HSE06 with spin-orbit coupling gives PbSn2I6 (R-3m) a valley splitting energy at the top of the valence band with the HSE06 hybrid functional of 0.000 meV.
HSE06 with spin-orbit coupling gives BiInSe3 (R3m) a valley splitting energy at the top of the valence band with the HSE06 hybrid functional of 0.000 meV and a difference between the minimum direct gap and the fundamental gap (HSE06+SOC) of 0.06 eV.
HSE06 with spin-orbit coupling gives Ba2InSbSe5 (Cmc2_1) a valley splitting energy at the top of the valence band with the HSE06 hybrid functional of 16 meV and a difference between the minimum direct gap and the fundamental gap (HSE06+SOC) of 0.57 eV.
HSE06 with spin-orbit coupling gives CsBiF4 (Pnma) a valley splitting energy at the top of the valence band with the HSE06 hybrid functional of 0.000 meV.
HSE06 with spin-orbit coupling predicts that ScO(OH) (Cmc21) has a valley splitting energy at the top of the valence band with the HSE06 hybrid functional of 0.000 meV.
HSE06 with spin-orbit coupling gives InSe (indium(II) selenide) (P3m1) a valley splitting energy at the top of the valence band with the HSE06 hybrid functional of 0.000 meV and a difference between the minimum direct gap and the fundamental gap (HSE06+SOC) of 0.05 eV.
HSE06 with spin-orbit coupling gives Ag2PbO2 (C2/c) a valley splitting energy at the top of the valence band with the HSE06 hybrid functional of 0.000 meV.
HSE06 with spin-orbit coupling predicts that PbBiO2Br (lead bismuth oxybromide) (I4mm) has a valley splitting energy at the top of the valence band with the HSE06 hybrid functional of 53 meV.
HSE06 with spin-orbit coupling gives LiSrTa2O6(OH) (Ama2) a valley splitting energy at the top of the valence band with the HSE06 hybrid functional of 0.000 meV.